Computed values

[r²SCAN] amorphous In-Ga-Zn-O (In:Ga:Zn = 2:1:1), O atom (bonded to 1 In, 2 Ga and 1 Zn at 1.91 to 2.62 Å), melt-quench model no. 6, without defects (remark: such values missed their lab check; a learned potential made the glass): ¹⁷O quadrupole coupling constant (C_Q) = 2.84 MHz, quadrupolar asymmetry parameter η_Q = 0.38
[DD-r2SCAN] β-silicon nitride, Hᵢ-Oᵢ complex, spin magnetic moments of 0 and 1 μB in charge states +1 and 0, respectively (remark: one charge is never the lowest (negative U); such values missed their lab check): ħΩ (charge +1, +1/0 configuration coordinate) = 106 meV, ΔE_rel at q = 0, initial geometry q = +1 = 4.23 eV, Huang–Rhys S of the final charge state 0 after a vertical transition at the geometry of charge state +1 = 75, ħΩ (charge 0, +1/0 configuration coordinate) = 55 meV
[RPBE] Ir in Fm-3m, in tension along [211], other stresses relaxed (remark: past the first instability in r2SCAN): Cauchy stress at 7.5% tensile strain = 29.5 GPa, Cauchy stress at 10% tensile strain = 34.6 GPa, Cauchy stress at 12.5% tensile strain = 36.7 GPa, Cauchy stress at 15% tensile strain = 36.3 GPa, Cauchy stress at 17.5% tensile strain = 34.1 GPa
[r2SCAN with HSE06 band edges + a hydrogenic model with r2SCAN's band mass] zinc-blende GeSi in F4̄3m, #216, Na_Ge (remark: not converged with the cell's size): trap level E_t − E_v (0/1-) = 0.03 eV, trap depth E_c − E_t (0/1-) = 1.06 eV
[HSE06 on r2SCAN geometries] amorphous In-Ga-Zn-O (In:Ga:Zn = 3:1:1), O atom (bonded to 4 In; 3.05 Å from the defect) at an O vacancy holding one H (charge +1; as H on metal; the missing O was bonded to 3 In; nearest metals In at 2.0 Å, In at 2.1 Å, In at 2.2 Å, In at 3.2 Å and Ga at 3.6 Å) (remark: such values missed their lab check; a learned potential made the glass): ¹⁷O quadrupole coupling constant (C_Q) = 1.60 MHz
[r2SCAN-D4//ωB97X-D3(BJ)] the gas-phase dissociative ionization e⁻ + ZrCl3(OMe) → ZrCl2(OMe)⁺ + Cl + 2 e⁻ (remark: not checked against measurements): thermochemical threshold at 0 K = 12.10 eV
[LDA] rutile TiO2 with 2 Pb for Ti and 2 O vacancies in 8 formula units, lowest arrangement found, stress-free, space group Cm, the ideal rutile cell's axes a ≤ b (remark: not checked against measurements; the rutile cell is probably only metastable; the rutile cell is partly reconstructed; undoped rutile TiO2 comes out much too soft; includes local shifts around the defects): mean polar displacement Δ_Ti along a = 0.010 angstrom, mean polar displacement Δ_Ti along b = 0.010 angstrom, polar displacement parallel to c averaged over titanium sites = 0.103 angstrom
[r2SCAN+rVV10//rev-vdW-DF2] reaction Rh(cyclo[CCH2CH2CHCHCH2CH2CH])(EtCp)* → Rh(EtCp)* + cyclo[CCH2CH2CHCHCH2CH2CH]* on Rh(211) (remark: the same calculation in rev-vdW-DF2 missed its lab check; the saddle is mainly another motion than the bond's breaking; the slab's lower magnetic state isn't used): forward barrier E_a,fwd, referenced to the adsorbed reactant = 0.33 eV
[r2SCAN+rVV10//rev-vdW-DF2] splitting of chemisorbed SiBr₃Cl into adsorbed SiBr₂Cl and a bromine adatom on Si-terminated NbSi₂(101̄2) (remark: not checked against measurements): reaction energy for separately adsorbed reactants and products = -1.43 eV
[PBEsol] calcium fluoride in Fm3̄m, #225, C1 fluorite lattice, fully relaxed shear along [100] on the (001) plane: Cauchy shear stress at 21% shear strain = 6.75 GPa
[vdW-DF-cx] the bcc Mo(110) / one sheet of h-BN / bcc Mo(110) junction, listed from the bottom up, matched at 7:9:7 surface cells, strained by up to 1.3%, each crystal's close-packed rows turned from the last one's by 6° then 6°, taking the sheet's zigzag rows (remark: the same calculation in r2SCAN missed its lab check; an idealized interface; a layer is distorted or partly rebuilt): work of adhesion (between the h-BN and the upper Mo) = 1.38 J/m²
[HSE06 on r2SCAN+rVV10 geometries] HfO₂ in space group Pca2₁ (No. 29), -1% biaxial strain relative to the polar phase's (101) plane, lowest-energy orientation for this phase (remark: not checked against measurements): energy relative to the polar orthorhombic Pca2_1 film = 0.0 meV per formula unit